First-principles data

Compound	Space group	Case	Theory	Remark	Result
C1 Si1	No. 186	Ni interstitial at the Si-core 90° basal Shockley partial dislocation, 4H polytype, Burgers vector 1/3⟨1-100⟩, line along ⟨11-20⟩, glide plane (0001), core structure: glide set, with the double-period reconstruction, one defect per 12.3 Å of line	HSE06 on r2SCAN geometries	not checked against measurements	charge transition level ε(+2/+1) in the bulk, relative to the VBM 0.38 eV; charge transition level ε(+1/0) in the bulk, relative to the VBM 0.70 eV
Si	Fd-3m	interstitial Fe at the 90° Shockley partial, Burgers vector 1/6⟨112⟩, line along ⟨110⟩, glide plane (111), core structure: glide set, with the double-period reconstruction, one defect per 15.4 Å of line	r2SCAN	not checked against measurements	ε(+1/0) − E_VBM,bulk at the core 0.12 eV; charge transition level ε(+1/0) in the bulk, relative to the VBM 0.15 eV